## Rb6H4ClF (#12), using the K6H4ClF cell parameters
HSE06 results
remark: doubtful
hole mass (harmonic mean over directions): 1.665 m_e

## zinc sulfide (ZnS) (#186), [1-100] axis strained uniaxially by +1.5%
GGA-PBEsol results
hole mass (harmonic mean over directions): 0.512 m_e
energy relative to the unstrained cell: 1.199 meV/atom
uniaxial stress, positive in tension: 1.514 GPa
experimental value: unstrained ZnS (phase not stated): hole mass = 0.58 m_e

## Ga2Si2O7 (#12), [001] axis strained uniaxially by -2.4%
r²SCAN results
hole mass (harmonic mean over directions): 1.572 m_e
energy relative to the unstrained cell: 4.989 meV/atom
uniaxial stress, positive in tension: -6.087 GPa

## B7NAs6 (#119)
r²SCAN results
hole mass (harmonic mean over directions): 0.253 m_e

## ZrTi3O8 (Pm), -1.2% uniaxial strain along [010]
r2SCAN+rVV10 results
hole mass (harmonic mean over directions): 1.570 m_e

## lithium aluminate (LiAlO2) (#194), at 4 gigapascals
GLLB-SC results
hole mass (harmonic mean over directions): 1.324 m_e

## trirutile-type magnesium tantalate, under biaxial strain of -3% in the (001) plane
GGA-PBEsol results
hole mass (harmonic mean over directions): 1.765 m_e
energy relative to the unstrained cell: 22.56 meV/atom
mean in-plane stress, positive in tension: -10.87 GPa

## PbAg2S2 (lead silver sulfide) (#141)
HLE17 results
hole mass (harmonic mean over directions): 0.434 m_e

## C38H22 (#14)
TASK results
hole mass (harmonic mean over directions): 3.505 m_e

## C4O6 (#14)
HSE06+D3(BJ) results
remark: doubtful
hole mass (harmonic mean over directions): 4.620 m_e

## Al2AsSb (#160)
LAK results
hole mass (harmonic mean over directions): 0.267 m_e

## Mg3MnO4 (Cmmm)
mTASK results
remark: doubtful
hole mass (harmonic mean over directions): 2.747 m_e

## CsLiCdSe2 (Cm)
vdW-DF3-opt2 results
hole mass (harmonic mean over directions): 0.798 m_e

## monoclinic aluminum niobate (#12), [010] axis strained uniaxially by +1.5%
WC results
remark: doubtful
hole mass (harmonic mean over directions): 3.089 m_e

## Ba2SrSn2O7 (barium strontium tin oxide) (#139), at 5 gigapascals
HSE06 results
remark: doubtful
hole mass (harmonic mean over directions): 2.386 m_e

## GeH3BrClF (#62)
rVV10 results
hole mass (harmonic mean over directions): 2.368 m_e

## AgAlS2 (R3m)
LDA results
hole mass (harmonic mean over directions): 0.618 m_e
median energy of the optical transitions: 5.345 eV

## NaIn2Br3 (C2/m), C2 order with 50% unlike pairs
EV93 results
remark: doubtful
hole mass (harmonic mean over directions): 0.730 m_e

## K4BeAsP (#160)
mTASK results
remark: doubtful
hole mass (harmonic mean over directions): 5.237 m_e

## K3NaNb4O12 (potassium sodium niobium oxide) (#229), under biaxial strain of -3.6% in the (111) plane
GGA-PBEsol results
remark: doubtful
hole mass (harmonic mean over directions): 1.446 m_e

## orthorhombic bismuth selenide, shear strain of +1.5% between the [010] and [001] directions
GGA-PBEsol results
remark: doubtful
hole mass (harmonic mean over directions): 0.312 m_e
experimental value: unstrained Bi2Se3 (R-3m): hole mass = 0.12 m_e

## Cs2SF2Br4 (#139)
TASK results
hole mass (harmonic mean over directions): 1.874 m_e

## SiSe2 (Ibam), -0.75% uniaxial strain along [100]
r2SCAN+rVV10 results
hole mass (harmonic mean over directions): 1.471 m_e

## C6H6Cl2N2O (#2)
r2SCAN+D3(BJ)-ATM results
remark: doubtful
hole mass (harmonic mean over directions): 3.017 m_e

## C6H2Br2N2O (#19)
TASK results
remark: doubtful
hole mass (harmonic mean over directions): 5.920 m_e

## AgGaSTe (#46), at 4.5 gigapascals
r²SCAN results
hole mass (harmonic mean over directions): 0.657 m_e

## Sr-Sn compound Sr2Sn (#62)
WC results
remark: doubtful: the gap is so narrow that the bands may be inverted
hole mass (harmonic mean over directions): 0.208 m_e

## Sn4S2SeTe (#160)
r²SCAN results
remark: doubtful: the gap is so narrow that the bands may be inverted
hole mass (harmonic mean over directions): 0.232 m_e

## LiSeAsO (#8)
GGA-PBEsol results
hole mass (harmonic mean over directions): 0.186 m_e

## MgPb4SSe4 (I4/m), -0.5% biaxial strain in the (001) plane
r²SCAN results
hole mass (harmonic mean over directions): 0.223 m_e

## CsSbF4 (C2), on the lattice of CsAsF4
GGA-PBEsol results
remark: doubtful
hole mass (harmonic mean over directions): 5.470 m_e

## orthorhombic AgCNS, under biaxial strain of +3% in the (001) plane, other dimensions fixed
r²SCAN results
hole mass (harmonic mean over directions): 0.898 m_e
energy relative to the unstrained cell: 4.269 meV/atom
mean in-plane stress, positive in tension: 1.151 GPa